r2SCAN with HSE06 band edges predicts that substitutional Al on the Sn site in NASICON-type NaSn₂(PO₄)₃ (R-3c, No. 167) (remark: further charges may be stable) has a transition level above valence band (0/-1) of 1.75 eV and a transition level below conduction band (0/-1) of 3.61 eV.
r2SCAN predicts that As on Ge's site next to a vacancy of Ge in rutile GeO2 (P42/mnm) (remark: As_Ge–v_Ge(+1) can rearrange into a lower defect; the host may rearrange around As_Ge–v_Ge(+1); the host may rearrange around As_Ge–v_Ge(0); As_Ge–v_Ge can rearrange into a lower defect) has a transition level above valence band (+1/0) of 0.28 eV.